Computed values

Crystal  Method  Remark  Result
adsorbed Ag monomer on Cu(110) stretched biaxially by 3%  transition-state theory on RPBE with r2SCAN+rVV10's prefactor  not checked against measurements; the prefactor is assumed, and may be tenfold off  rate per path of the adatom exchange mechanism with a surface-layer atom at 25 °C 53000 s⁻¹; rate per path of the adatom exchange mechanism with a surface-layer atom at 100 °C 1.7e+06 s⁻¹; rate per path of the adatom exchange mechanism with a surface-layer atom at 250 °C 8.6e+07 s⁻¹; rate per path of the adatom exchange mechanism with a surface-layer atom at 400 °C 7.6e+08 s⁻¹
isolated Co adatom on Al(111) whose top layer contains Bi at a fraction of 1/4  transition-state theory on r2SCAN+rVV10  not checked against measurements; the search for paths was incomplete; a lower route may have been missed; the adatom is metastable, as it's lower once it enters or rearranges the surface; the adatom is partly embedded, or the surface buckles under it; the added element's arrangement is assumed; the prefactor is assumed, and may be tenfold off; only a scale, as the barrier is under 3 kT  rate per path of the adatom exchange mechanism with a surface-layer atom at 400 °C 9.4e+11 s⁻¹